PBEsol on r2SCAN+rVV10 geometries run on T-phase (P42/nmc) HfO2 (101) film with 5 layers of metal ions and vacuum on both sides, reference cell for hkl: 3.6 × 3.6 × 5.2 Å, adsorbate loading per face: 5 H2O per 45 Å² (remark: not checked against measurements) finished: total energy of the corresponding bulk phase relative to the bulk m-phase (P21/c) = 134.8 meV per cation
r²SCAN run on WC (#187), WC structure, under uniaxial tensile stress along [2-1-10] finished: lateral strain in the [0001] direction at 15% elongation = -1.7 %, lateral strain in the [0001] direction at 17.5% elongation = -1.9 %, lateral strain in the [0001] direction at 20% elongation = -2.1 %, lateral strain in the [0001] direction at 22.5% elongation = -2.3 %, lateral strain in the [0001] direction at 25% elongation = -2.5 %, lateral strain in the [0001] direction at 27.5% elongation = -2.8 %
HSE06 run on V_O defect in the interface region of a-Al2O3 on a-In3GaZn2O8, a-In3GaZn2O8 side, 5.4 Å from interface 1, local coordination 3 In + 1 Zn (remark: one site in one model; one charge is only metastable; the glass itself may hold the carrier; a nearby site is lower; a lower state of another sort isn't counted; not converged with the cell's size; a lower structure may be missing; this method missed its lab check) finished: (+2/0) charge transition level above the VBM of amorphous In3GaZn2O8 = 2.39 eV, energy from the +2/0 transition level up to the amorphous In3GaZn2O8 CBM = -0.13 eV, (+2/0) charge transition level above the VBM of amorphous Al2O3 = 2.26 eV, energy from the +2/0 transition level up to the amorphous Al2O3 CBM = 3.18 eV
r2SCAN with half a core hole run on amorphous In-Ga-Zn-O (In:Ga:Zn = 1:1:4), O atom (neighbours Ga at 1.90 Å (which has 4 O), Zn at 1.94 Å (4 O), Zn at 1.98 Å (3 O), Zn at 2.06 Å (4 O); 3.45 Å from the defect) at an O vacancy (charge 0; the missing O was bonded to 4 Zn; nearest metals Zn at 1.5 Å, Zn at 1.8 Å, Zn at 1.9 Å, Zn at 2.8 Å and Zn at 3.3 Å), broadened by 1 eV, energy scale aligned to the experimental peak of ZnO (remark: not checked against measurements; a learned potential made the glass) finished: maximum cross section σ_max of the sole O K-edge absorption peak = 1.71 Mb
PBE0-D3(BJ)//ωB97X-D3(BJ) run on gas-phase dissociative electron attachment e⁻ + Hf(CH2Ph)Cl3 → Hf(CH2Ph)Cl2 + Cl⁻ (remark: not checked against measurements) finished: 0 K thermochemical limit for the reaction = 1.48 eV
HSE06 run on zinc-blende Si0.5Ge0.5 (#216), substitutional nitrogen impurity at the silicon site, alloy with ordered site occupancy, spin-only moment 0 μ_B at charge state +1, 1 μ_B at charge state 0 (remark: such values missed their lab check) finished: PL FWHM (0 K, electron capture, initial charge +1) = 0.08 eV, emission bandwidth at 0 K for hole capture by a center of charge 0 = 0.08 eV
DD-PBE0 + transition-state theory with r2SCAN prefactors run on H_i in a-Ga-Zn-O (Ga:Zn = 1:2), avg. over sites (remark: a learned potential made the glass; not checked against measurements) finished: log₁₀ Γ (Γ in s⁻¹), minimum-barrier O-to-O proton hop, charge +1, T = 100 °C = 5.7, log₁₀ Γ (Γ in s⁻¹), minimum-barrier O-to-O proton hop, charge +1, T = 250 °C = 7.8, log₁₀ Γ (Γ in s⁻¹), minimum-barrier O-to-O proton hop, charge +1, T = 400 °C = 9.0
scalar-relativistic ωB97M-V run on neutral Te atom interacting with a neutral Au atom in vacuum, energies in the center-of-mass system, collision at zero impact parameter, lowest state found (remark: not checked against measurements) finished: distance of closest approach at 1000 eV = 0.771 angstrom, distance of closest approach at 3000 eV = 0.567 angstrom
binary-encounter-Bethe (BEB) theory on Hartree-Fock orbitals with an ωB97M-V threshold run on gaseous GeMe3F, name: fluorotrimethylgermane (remark: not checked against measurements) finished: Maxwell-averaged electron ionisation rate coefficient ⟨σv⟩ at T_e = 2 eV = 1.9e-16 m³/s, Maxwell-averaged electron ionisation rate coefficient ⟨σv⟩ at T_e = 3 eV = 1.8e-15 m³/s, Maxwell-averaged electron ionisation rate coefficient ⟨σv⟩ at T_e = 5 eV = 1.3e-14 m³/s, Maxwell-averaged electron ionisation rate coefficient ⟨σv⟩ at T_e = 10 eV = 7.8e-14 m³/s
r²SCAN run on monoclinic ZrO2 (P21/c), interstitial Cu, in the lowest form on its migration path (remark: a rival form or path lies close; the supercell may bias an open shell's anisotropy; not checked against measurements) finished: lowest principal value of the force dipole tensor at defect charge q = +2, Fermi level at the top of the valence band (positive when it dilates the crystal) = 1.0 eV, intermediate principal value of the elastic dipole tensor (positive = expansive) for charge state +2, Fermi level at the VBM = 8.8 eV, highest principal component of the elastic dipole tensor, P_max (charge state +2, Fermi level at the valence band maximum, positive for expansion of the host) = 12.4 eV
harmonic transition-state theory on rev-vdW-DF2 run on CH3CHC(ads) → CH2CHC(ads) + H(ads) on ε-TaN(10-11) (N termination) (remark: this method missed its lab check on barriers) finished: log10(k_1/s⁻¹), forward step, T = 200 °C = 5.9, log10(k_1/s⁻¹), forward step, T = 300 °C = 7.0, log10(k_1/s⁻¹), forward step, T = 400 °C = 7.8, common logarithm of the rate constant of the back reaction in s⁻¹ per site, at 300 °C and unit coverages = 0.7
r²SCAN run on amorphous In-Zn oxide (In:Zn = 1:2), O atom (bonded to 2 In and 2 Zn; 3.00 Å from the defect) at an O vacancy (charge +2; the missing O was bonded to 3 In and 1 Zn; nearest metals In at 2.3 Å, Zn at 2.5 Å, In at 2.7 Å, In at 3.2 Å and In at 3.3 Å) (remark: not checked against measurements; a learned potential made the glass; without the cell's charged background, about 0.2 eV higher per unit of positive charge; with the core hole its sign may differ) finished: initial-state ΔBE(O 1s) vs. the O mean in the defect-free film = 0.19 eV, initial-state O 1s core-level binding energy shift relative to the same atom in the defect-free structure = 0.11 eV
r2SCAN+rVV10 run on polar o-phase ZrO2 (Pca2_1) doped with Sc on 6.25% of cation sites, with 1.56% of the O sites vacant for charge compensation and a further 3.12% vacant uncompensated, zero stress, one Zr30Sc2O61 special quasirandom structure (SQS) (remark: not checked against measurements) finished: one third of the trace of the static dielectric tensor at fixed strain = 25.6, mean high-frequency relative permittivity = 5.45, low-frequency dielectric constant along [100], the long axis, at constant strain = 21.4, static dielectric constant along b at fixed strain = 26.2, static relative permittivity ε_r along the polar c-axis at constant strain = 29.1
r2SCAN with semicore states run on amorphous In-Ga-O with In:Ga = 1:1, In atom (bonded to 4 O at 2.00 to 2.14 Å), pristine structure from quench run 4 (remark: such values missed their lab check, which had only other elements; a learned potential made the glass; the sign means little, as η is near 1) finished: C_Q (e²qQ/h) of ¹¹⁵In = -351 MHz
LAK + Boltzmann transport with a constant relaxation time run on LaRh2Ge2 (#139), DFT-r2SCAN optimised crystal structure (remark: the same calculation in r2SCAN missed its lab check on Hall coefficients for a constant mean free path; a component's sign depends on the scattering that is assumed; so anisotropic that a polycrystal's value can lie far from the mean) finished: ordinary low-field Hall coefficient R_H for B ∥ a at 295 K (negative for electrons) = 5.11 ×10⁻¹⁰ m³/C, R_H (ordinary, B → 0, B ∥ c, T = 295 K, negative if electron-like) = 3.06 ×10⁻¹⁰ m³/C, direction-averaged ordinary low-field Hall coefficient R_H at 295 K (negative for electrons) = 4.43 ×10⁻¹⁰ m³/C
ωB97M-V//PBE0-D3(BJ) run on the gas-phase reaction Pb(OEt)2 → Pb(OH)(OEt) + C2H4 (remark: not checked against measurements) finished: enthalpy of activation, ΔH‡, at T = 298 K for one step = 250.8 kJ mol⁻¹, one-step Gibbs energy of the transition state relative to the reactants at 298 K and 1 bar = 250 kJ mol⁻¹, one-step Gibbs energy of the transition state relative to the reactants at 500 K and 1 bar = 249 kJ mol⁻¹, one-step Gibbs energy of the transition state relative to the reactants at 700 K and 1 bar = 247 kJ mol⁻¹
PBEsol run on polar orthorhombic (Pca21) Hf0.5Zr0.5O2 with Ce on 6.25% of the cation sites, stress-free, one quasi-random Hf15Zr15Ce2O64 cell (remark: not checked against measurements) finished: mean high-frequency relative permittivity = 5.50
r2SCAN+rVV10 run on amorphous SiO2 with 4.1 OH per nm², carrying the product of O-H* + Ru(dmpd)2 → O-Ru(dmpd)* + Hdmpd, reaction Ru(dmpd)* + H2 → RuH(dmpd)* + H* (with that H on an atom that held the fragment), 1.45 nm² supercell (remark: one patch of a glass that a learned potential made; the precursor's own reaction is doubtful; the slab has a lower form) finished: bond distance of the new H-O bond in the final state = 0.99 angstrom, bond distance of the new Ru-H bond in the final state = 1.68 angstrom
optB88-vdW//r2SCAN+rVV10 run on amorphous Si3N4 film surface with NH2 and NH site densities of 4.3 and 4.3 nm⁻², respectively, reaction Si(nBu)(OH)3 → C4H11O3Si* + H* (by O-H scission, opening one of the surface's Si-N bonds; Si(nBu)(OH)3 = butyltrihydroxysilane), 1.16 nm² supercell (remark: not checked against measurements; its edge-sharing tetrahedra may be unusually reactive; one patch of a glass that a learned potential made; the slab has a lower form) finished: reaction energy from the separated reactants to the adsorbed products, with the surface annealed = -2.19 eV
HSE06 ΔSCF on r2SCAN geometries run on amorphous In-Ga-Zn-O (In:Ga:Zn = 10:1:1), In atom (neighbours O at 2.07, 2.09, 2.12, 2.18 and 2.22 Å; nearest metal Zn at 3.30 Å; 2.28 Å from the defect) at an O vacancy (charge +2; the missing O was bonded to 3 In and 1 Zn; nearest metals Zn at 2.1 Å, In at 2.2 Å, In at 2.3 Å, In at 2.3 Å and Ga at 3.4 Å) (remark: not checked against measurements; a learned potential made the glass; without the cell's charged background, about 0.2 eV higher per unit of positive charge) finished: ΔBE(In 3d) relative to the In mean in the defect-free film = 0.29 eV
r²SCAN run on interstitial H near the interface of amorphous HfO2 on amorphous Al2O3, 1.4 Å into the amorphous Al2O3 from interface 2, bonded to 1 O at charge +1, bonded to 2 Hf at charge -1, Fermi level at the VBM of amorphous HfO2, against H2 molecules (remark: one site in one model; not checked against measurements) finished: ΔE_f, charge state +1 = -1.91 eV
one-shot HSE06 on r2SCAN+rVV10 orbitals and geometries run on T-phase (P42/nmc) Hf0.5Zr0.5O2 (112) film with 8 layers of metal ions and vacuum on both sides, Miller indices referred to a 3.6 × 3.6 × 5.2 Å cell, alternating Hf and Zr planes, 2 H2O adsorbed per 37 Å² cell on each surface (remark: not checked against measurements; it may have no barrier to the lower form; sensitive to the arrangement of H; only metastable; the k-mesh can miss a band edge) finished: electron affinity from the bulk CBM, averaged over both surfaces = 1.80 eV
r2SCAN+rVV10 run on Mo(110) with half a monolayer of O adsorbed at three-fold hollows in a (2×1) pattern, C atom (bonded to 3 H and C; one of 4 alike) of intact adsorbed SiH3(NiPr2), coverage 0.89 × 10¹⁴ cm⁻² (remark: at best metastable, as a reacted form is lower) finished: shortest C–H bond = 1.09 angstrom, longest C–H bond length = 1.10 angstrom, d(C–C) = 1.53 angstrom, vertical position with respect to the top non-H surface atom prior to adsorption = 2.8 angstrom
B2GP-PLYP-D3(BJ)//ωB97X-D3(BJ) run on gas-phase dissociative electron attachment e⁻ + RuCp2 → RuCp + Cp⁻ (remark: not checked against measurements) finished: 0 K thermochemical limit for the reaction = 4.46 eV